Computed values

HfO₂-on-SiO₂ dielectric stack on the (110) surface of silicon, O atom (bonded to 1 Si at 1.63 Å and 1 Hf at 1.91 Å with an angle of 163°; 5.1 Å from the defect's centre; at the SiO2/HfO2 interface nearest the channel's lower face) at interstitial H (charge -1; 0.6 Å into the amorphous SiO2 from the SiO2/HfO2 interface nearest the channel's lower face) in a stack
functional: HSE06 ΔSCF
remark: atoms' shifts narrowly missed their lab check; one small model of the interface
core-level O 1s binding-energy shift (relative to the mean line inside the amorphous SiO2 on the channel's upper face without the defect): -0.84 eV

a-In-Ga-O (cation ratio In:Ga = 1:5), O atom (neighbours Ga at 1.82 Å (which has 4 O), Ga at 1.88 Å (4 O), Ga at 2.04 Å (4 O); 2.3 Å from the defect) at an O vacancy (charge 0; the missing O was bonded to 3 Ga; nearest metals Ga at 1.5 Å, Ga at 1.6 Å, Ga at 2.2 Å, Ga at 3.5 Å and Ga at 3.9 Å)
functional: r2SCAN with half a core hole
remark: such values missed their lab check; a learned potential made the glass
shift of the onset of the O K-edge absorption (relative to the same atom without the defect): -0.39 eV
shift of the centroid of the O K-edge absorption (relative to the same atom without the defect): -0.43 eV

amorphous mixed oxide of indium, gallium and zinc in the atomic proportions 1:3:6, O atom (neighbours Ga at 1.81 Å (which has 4 O), Zn at 1.92 Å (5 O), Zn at 1.94 Å (4 O)), melt-quench model no. 6, without defects, 1 eV smearing, energy calibration from the experimental ZnO peak position
functional: r2SCAN with half a core hole
remark: such values missed their lab check; a learned potential made the glass
onset of the O K-edge absorption (where the cross-section reaches 0.25 Mb): 532.29 eV
centroid of the O K-edge absorption (over 528 to 548 eV): 539.07 eV
peak energy of the O K-edge absorption (1st of 2 peaks): 537.0 eV
peak energy of the O K-edge absorption (2nd of 2 peaks): 542.1 eV

hexagonal La₂O₃, Li_La
functional: DD-RSH-CAM
remark: this charge state isn't settled
distance from the Li atom to its nearest neighbour, O (charge +2): 1.93 Å
displacement of the Li atom from the lattice site (charge +2): 0.75 Å
distance from the Li atom to its nearest neighbour, O (charge +1): 1.95 Å
displacement of the Li atom from the lattice site (charge +1): 0.73 Å
distance from the Li atom to its nearest neighbour, O (charge 0): 1.99 Å
displacement of the Li atom from the lattice site (charge 0): 0.59 Å

atomic Cl adsorbed on Si-terminated tetragonal WSi2(112) precovered with 12.1 F per nm², 1.24 nm² cell
functional: rev-vdW-DF2
remark: this method missed its lab check on clean surfaces; the surface itself rearranges; the layer rearranges into a higher form than its reference, and a lower one may exist; the layer has a lower arrangement that the search missed; the search may have missed a lower arrangement of the layer; may include a further rebuilding of the surface
adsorption energy (negative if bound): -3.07 eV
change in adsorption energy from the clean surface (positive if weaker): 0.75 eV

PdSi (Pnma, no. 62), one excess Si atom, on a Pd site, having kicked out the Pd atom
functional: PBEsol + defect scattering theory
remark: not checked against measurements; less reliable, as a host atom has left its site
residual resistivity in the dilute limit (averaged over directions): 37.9 μΩ cm per at.%

bare Si(111), with adatoms and rest atoms (2×2), reacted SiMe3Cl (split into C3H9Si (on Si) and Cl (on Si)), θ = 0.65 nm⁻²
functional: r2SCAN on r2SCAN+rVV10 geometries
remark: the real surface's full reconstruction is left out; other products may be lower
shift of the vacuum level by the adsorbate (relative to the adsorbate-free surface): -0.13 eV

wz-ZnS with a cation-site Mg concentration of 33.3%, zero stress, one Zn₃₂Mg₁₆S₄₈ special quasirandom structure (SQS)
functional: r2SCAN+rVV10
density: 3.411 g/cm³
effective polar phonon frequency (perpendicular to c): 301 cm-1
effective polar phonon frequency (along c): 295 cm-1

near-interface O interstitial at Al₂O₃ on Al₀.₂₅Ga₀.₇₅N(0001), 0.9 Å into the amorphous Al2O3 from interface 1, the Ga face, (0001), of Al0.25Ga0.75N against Al2O3, bonded to 3 Al at charge +1, bonded to 3 Al at charge -2
functional: r2SCAN meta-GGA
remark: one site in one model; shallow levels aren't counted; the defect moves or rebonds away from this site; its depth differs with its charge
stable charge with the Fermi level at the VBM of Al0.25Ga0.75N: 1 e
stable charge with the Fermi level at the CBM of Al0.25Ga0.75N: -2 e

AlAs, Pᵢ, N_defect = 1e20 cm^-3, charge state -1, free-carrier scattering omitted
functional: PBEsol (partly with r2SCAN force constants) + T-matrix and Boltzmann transport
remark: the same calculation in r2SCAN missed its lab check on dopants that give free carriers; the defect's scattering is probably a little low; from a small supercell, whose images affect the defect strongly
lattice thermal conductivity at 300 K (with only the defect's force-constant change, as if it had no mass): 25.4 W/(m K)

freestanding ZrO₂ membrane with (001) faces and 6 cation layers, derived from the monoclinic P21/c polymorph, 2 × 1 lateral supercell, no passivation, La_Zr ×1 and F_O ×1 per 54 Å² cell, dopants in the mid-slab layers
functional: r2SCAN+rVV10
remark: not checked against measurements
mean change on doping in the bond vectors of cation layer 1 (counted from the surface, mean of both faces): 0.08 Å
mean change on doping in the bond vectors of cation layer 2 (counted from the surface, mean of both faces): 0.15 Å
mean change on doping in the bond vectors of cation layer 3 (counted from the surface, mean of both faces): 0.19 Å

[Mg(C₄H₄O₆)(H₂O)₅] = [Mg(C₄H₃O₆)(H₂O)₄]⁻ + H₂O + H⁺ in water, ligand, in any protonation state: L-tartrate
functional: ωB97M-V/SMD//B3LYP-D4 with no outer waters and a literature proton hydration energy
remark: this method missed its lab check; the method's mean absolute error on like measurements is 4.1 log units
pKa at 25 °C: 14.3
standard Gibbs energy of reaction at 25 °C: 81.7 kJ/mol

NiSi (Pnma, no. 62), Rh_Si
functional: r2SCAN meta-GGA
Bader charge of Rh: -0.49 e
magnetic moment of Rh: 0 μB
relaxation volume: 2.0 Å³
shortest Rh-Si distance: 2.45 Å
shortest Rh-Ni distance: 2.45 Å

Si vacancy holding 3 added H near the SiO₂-on-Si(001) interface (model 2), depth in Si = 2.7 Å, relative to interface 1
functional: r2SCAN meta-GGA
remark: one site in one model; one charge is only metastable; includes a wider rearrangement of the stack; the same calculation in HSE06 missed its lab check
transition level above valence band of Si (0/-1): 0.89 eV

monoclinic HfO2 (P21/c), Ba on Hf's site next to a vacancy of O, charge -2, on the O site with 3 Hf at 2.04 to 2.14 Å
functional: r2SCAN meta-GGA
remark: such values missed their lab check
initial-state O 1s binding-energy shift from the perfect crystal (one atom 3.1 Å from the defect's centre): -0.19 eV
initial-state O 1s binding-energy shift from the perfect crystal (one atom 3.3 Å from the defect's centre): -0.31 eV
initial-state O 1s binding-energy shift from the perfect crystal (mean over 2 atoms 3.4 Å from the defect's centre, the lower in value of 2 sorts there): -0.87 eV
initial-state O 1s binding-energy shift from the perfect crystal (one atom 3.4 Å from the defect's centre, the higher in value of 2 sorts there): -0.30 eV
initial-state O 1s binding-energy shift from the perfect crystal (one atom 3.7 Å from the defect's centre): -0.28 eV
initial-state O 1s binding-energy shift from the perfect crystal (one atom 3.8 Å from the defect's centre): -0.22 eV

monoclinic ZrO₂, (Ge_Zr–Mg_Zr) defect complex, charge state -2
functional: r2SCAN meta-GGA
Bader charge of O (one atom 0.8 Å from the defect's centre): -1.35 e
Bader charge of O (one atom 2.2 Å from the defect's centre): -1.30 e
Bader charge of O (one atom 2.4 Å from the defect's centre, the lower in value of 2 sorts there): -1.39 e
Bader charge of O (one atom 2.4 Å from the defect's centre, the higher in value of 2 sorts there): -1.31 e
Bader charge of Zr (one atom 2.8 Å from the defect's centre): 2.66 e
Bader charge of O (mean over 4 atoms 3.0 Å from the defect's centre): -1.34 e